First-principles data

formula  system  method  remark  Eth (thermochemical, 0 K) [eV]
gas-phase dissociative ionization e⁻ + tBuNH2 → CH3C(CH2)(CH3)NH2⁺ (rearranged) + H + 2 e⁻  parent molecule: tert-butylamine  CCSD(T)//ωB97X-D3(BJ)  -  9.27
the gas-phase dissociative electron attachment e⁻ + HfCl2(OMe)2 → HfCl2(OMe) + OCH3⁻  -  r2SCAN-D4//ωB97X-D3(BJ)  not checked against measurements  3.66
the gas-phase ion-pair formation e⁻ + AlHMe → AlMe⁺ + H⁻ + e⁻  -  B2GP-PLYP-D3(BJ)//ωB97X-D3(BJ)  not checked against measurements  9.11
the gas-phase ion-pair formation e⁻ + TaH2F2 → TaHF2⁺ + H⁻ + e⁻  -  ωB97M-V//ωB97X-D3(BJ)  not checked against measurements  10.44
gas-phase ion-pair formation e⁻ + Et2S2 → CH3CH2SSCH2CH2⁺ (rearranged) + H⁻ + e⁻  parent molecule: diethyl disulfide  ωB97M-V//ωB97X-D3(BJ)  not checked against measurements  9.70
the gas-phase dissociative ionization e⁻ + SiCl2(NMe3) → SiCl2 + NMe3⁺ + 2 e⁻  -  CCSD(T)//ωB97X-D3(BJ)  not checked against measurements  9.03
the gas-phase dissociative electron attachment e⁻ + RuH2(CO)2 → RuH2(CO)⁻ + CO  -  r2SCAN-D4//ωB97X-D3(BJ)  not checked against measurements  0.88
gas-phase dissociative ionization e⁻ + ZrF(NMe2) → ZrF⁺ + NMe2 + 2 e⁻  -  CCSD(T)//ωB97X-D3(BJ)  not checked against measurements; a ground state's spin is unsure  10.64